Computed values

TiTaW2 (space group F-43m) by PET-OMAD-S (machine-learned potential) → bulk modulus B0 209 GPa
orthorhombic Nb4CN3 (space group Pmm2) by r2SCAN → cell volume per atom 11.0 Å3/atom
tetragonal MgBe2ZnSe4 (space group P-42m) by mBEEF → cell volume per atom 20.7 Å3/atom
rhombohedral Al7P2As3Sb2 (space group R3m), +1.5% biaxial strain in the (10-10) plane by r2SCAN → unit-cell parameter c 71.09 angstrom, density ρ 3.490 g/cm3, average distance from each atom to its closest neighbor 2.478 angstrom, shortest P–X distance (X in the first shell) 2.396 angstrom, longest P bond length in the first coordination shell 2.476 angstrom, perpendicular strain ε⊥ along the (10-10) normal -0.906 %
tetragonal Ba2ScO3Cl (space group P4/nmm) by r2SCAN → low-frequency dielectric constant 16.2
rhombohedral TaO (space group R-3m), at 16 GPa by LDA → DOS within ~0.2 eV of EF 0.386 states/eV per atom, mean carrier speed at the Fermi energy 8.530 10⁵ m/s
rhombohedral K2FCl (space group R-3m) by LDA → calculated smallest direct gap 4.916 eV
rhombohedral Ba2CoGa (space group R3m) by vdW-DF-cx → DOS within ~0.2 eV of EF 1.034 states/eV per atom
trigonal YSc3C2S2 (space group P3m1) by PBEsol → elastic tensor component C33 268.3 GPa, elastic tensor component C44 91.87 GPa, Poisson's ratio from the Hill-averaged bulk and shear moduli 0.216, longitudinal wave velocity of the polycrystalline aggregate 7.763 km/s, vt (polycrystal) 4.675 km/s, elastic Debye temperature θD 613.5 K
monoclinic Zr2Pt2S2Te3Se3 (space group Cm) by r2SCAN (remark: doubtful: it includes the strain energy of another functional's geometry) → formation energy per atom -0.83 eV/atom
rhombohedral CTe2 (space group R-3c) by PET-OMAD-S+D3(BJ) (machine-learned potential) → lowest ω_opt(Γ) (< 0 if imaginary) -230.6 1/cm
tetragonal Mo2Co (space group I4/mcm) by HSE06 → calculated band gap 0.00 eV
cubic Ti2WZn (space group Fm-3m) by r2SCAN → formation energy per atom -0.09 eV/atom
hexagonal Ti6BP2 (space group P-62m) by HSE06 → calculated band gap 0.00 eV
Zr2NbCo2 (space group Immm), +1.2% biaxial strain in the (001) plane by r2SCAN → DOS within ~0.2 eV of EF 0.816 states/eV per atom, strain energy 3.938 meV per atom, mean biaxial stress (tension positive) 3.215 GPa
orthorhombic V2Ru2Co3Pt (space group Fmmm) by AM05 → DOS within ~0.4 eV of EF 0.994 states/eV per atom
cubic Li2MgZn (space group Fm-3m) by PET-OMAD-S (machine-learned potential) → lowest ω_opt(Γ) (< 0 if imaginary) 136.3 1/cm
monoclinic SnGeSi (space group C2/m), -2.4% biaxial strain in the (100) plane, other dimensions held by PBEsol → lowest ω_opt(Γ) (< 0 if imaginary) 46.82 1/cm
cubic Pb2FeWO6 (space group Fm-3m) by AM05 → cell volume per atom 12.6 Å3/atom
orthorhombic WInO4 (space group Cmmm), +2% biaxial strain in the (001) plane by HSE06 → cell volume per atom 12.2 Å3/atom
tetragonal Ba2AsCl (space group P4/mmm) by rSCAN → cell volume per atom 35.9 Å3/atom
trigonal MgZn5Se4Te2 (space group P3m1) by r2SCAN (remark: without LO-TO splitting) → ω_max(Γ) 293 1/cm
Al2BAs3 (space group P3m1), at 4.5 GPa by r2SCAN → cell volume per atom 19.0 Å3/atom
CsBaHgSb (space group F-43m) by PET-MAD-S 1.6+D3(BJ) (machine-learned potential) (remark: without LO-TO splitting) → ω_max(Γ) 92 1/cm
tetragonal Zr2Al (space group I4/mcm), +3% uniaxial strain along [100] by r2SCAN → lowest ω_opt(Γ) (< 0 if imaginary) 86.91 1/cm
tetragonal MoZn2Ga (space group P4/mmm) by r2SCAN → in-plane ρ0 × λ (⊥ c) 10.46 10⁻¹⁶ Ω m², out-of-plane (c-axis) ρλ product 20.76 10⁻¹⁶ Ω m²
tetragonal LaTiAu2Zn (space group I-4m2) by SevenNet-l3i5 (machine-learned potential) → elastic tensor component C44 19.72 GPa, Poisson's ratio from the Hill-averaged bulk and shear moduli 0.399
tetragonal Cu2SnSiS4 (space group I-42m) by HSE06 → cell volume per atom 20.2 Å3/atom
orthorhombic LiTiNO (space group Pmmn) by r2SCAN → lattice constant a 2.962 angstrom, unit-cell edge length b 4.058 angstrom, unit-cell parameter c 6.041 angstrom, density ρ 3.879 g/cm3, average distance from each atom to its closest neighbor 2.015 angstrom
InHBr2 (space group P63/mmc) by rVV10 → cell volume per atom 21.7 Å3/atom
rhombohedral PbHgZn2S4 (space group R3m) by MACE-MPA-0 (machine-learned potential) → elastic tensor component C11 63.17 GPa, elastic tensor component C12 42.09 GPa, elastic tensor component C13 30.08 GPa, elastic tensor component C33 96.65 GPa, elastic tensor component C44 -21.56 GPa
orthorhombic Be2Cd2STe3 (space group Pmm2) by HSE06 → density ρ 5.267 g/cm3, average distance from each atom to its closest neighbor 2.510 angstrom, lattice constant a 4.095 angstrom, unit-cell edge length b 4.165 angstrom, unit-cell parameter c 12.16 angstrom, average of the 4 shortest interatomic distances from the Cd site 2.728 angstrom